DFT results

compound	symmetry	case	functional	remark	result
NbAu	Pmma	-	MS-B86bl	-	density of states within about 0.2 eV of the Fermi energy 0.723 states/eV per atom
YPb2	Cmcm, no. 63	-0.75% biaxial strain in the (100) plane	DFT (PBEsol)	-	density of states within about 0.2 eV of the Fermi energy 0.508 states/eV per atom; E_strain 0.985 meV/atom; average in-plane normal stress (+ tensile, − compressive) -0.686 GPa
Mg3Y2Hf	P4/mmm	-	HISS+SOC	-	density of states within about 0.2 eV of the Fermi energy 0.460 states/eV per atom
ZnSbS	Pmn2_1, no. 31	-	hybrid DFT (HSE06)	-	density of states within about 0.2 eV of the Fermi energy 0.095 states/eV per atom
HfIn3N4	Pm-3m, no. 221	+1.6% biaxial strain in the (110) plane, other dimensions held	DFT (PBEsol)	-	density of states within about 0.2 eV of the Fermi energy 0.269 states/eV per atom; E_strain 7.891 meV/atom; average in-plane normal stress (+ tensile, − compressive) 6.099 GPa
LiRuIn2	Fm-3m, no. 225	-	DFT (PBEsol)	-	density of states within about 0.2 eV of the Fermi energy 0.488 states/eV per atom; average electron speed at the Fermi level 6.525 10⁵ m/s; direction-averaged Drude plasma frequency 6.000 eV; orientationally averaged ρλ figure of merit 9.847 10⁻¹⁶ Ω m²
MoCoP	P-62m, no. 189	-	TPSS	-	density of states within about 0.2 eV of the Fermi energy 0.676 states/eV per atom
Hf2VRu	P4/mmm, no. 123	-	DFT (PBEsol)	not the ground state	density of states within about 0.2 eV of the Fermi energy 1.282 states/eV per atom; average electron speed at the Fermi level 3.428 10⁵ m/s; spin polarisation of the electronic states near the Fermi level -9.92 %; G_VRH 74.67 GPa; E_Hill 194.5 GPa; C11 261.2 GPa
YScCuAg	P4mm	-	WC	-	density of states within about 0.2 eV of the Fermi energy 0.720 states/eV per atom; average electron speed at the Fermi level 3.932 10⁵ m/s
BaCdGaGe2	I-4m2, no. 119	-	optPBE-vdW	-	density of states within about 0.2 eV of the Fermi energy 0.444 states/eV per atom
MgCu2S2Se	I-4m2, no. 119	-	r2SCAN+D3(BJ)	-	density of states within about 0.2 eV of the Fermi energy 0.569 states/eV per atom
Sc2Ag3	I4/mmm, no. 139	-	DFT (PBEsol)	-	density of states within about 0.2 eV of the Fermi energy 0.675 states/eV per atom; G_VRH 34.64 GPa; E_Hill 92.99 GPa; C11 118.1 GPa; C12 97.61 GPa; C13 79.34 GPa